DFT results

crystal & space group & case & functional & remark & result \\
\hline
SnSiO4 & P2 & N_O defect (site 2 of 6), 8.33% N doping & mBJ & doubtful & calculated largest energy gap near the Fermi level 3.571 eV \\
Mg4HfTiO8 & C2/m & neutral Ti-on-Mg antisite (4-fold site), 28-atom cell, from the pure elements & GGA-PBEsol & doubtful & E_form 0.89 eV \\
Ge3Sn & P-3m1 & (10-10) facet, H-passivated thin film, t = 14.4 Å & HSE & - & calculated E_g 0.79 eV \\
GeSiCSn & P3m1 & (11-20) facet, film thickness 3.7 Å & MACE-MPA-0 (machine-learned potential) & - & specific surface energy 0.81 J m-2 \\